Computed values

| compound | functional | remark | log10(kf/s⁻¹) at 200 °C | log10(kf/s⁻¹) at 300 °C | log10(kf/s⁻¹) at 400 °C | lg(k_rev/s⁻¹) at 300 °C, site-normalised, unit coverages | base-10 logarithm of the reactive sticking coefficient at 300 °C |
|---|---|---|---|---|---|---|---|
| decomposition of surface-bound CH3NH2 to surface-bound CH2NH2 and hydrogen adatom on Rh(111) | harmonic transition-state theory on r2SCAN+rVV10//rev-vdW-DF2 | the same calculation in rev-vdW-DF2 missed its lab check on barriers; the slab's lower magnetic state isn't used | 6.1 | 7.2 | 7.9 | 5.3 | 0.0 |